{"formula": "MoTe2, doped with 10^19.8 cm⁻³ Zr, grown at 800 °C with anion share 0.35", "xc": "VASP (PBEsol)", "log10 of the free hole concentration p in cm⁻³": 19.65, "acceptor energy level [eV]": 0.103, "log₁₀ of the solubility C_sol in cm⁻³": 19.18, "dopant supersaturation [eV]": 0.186}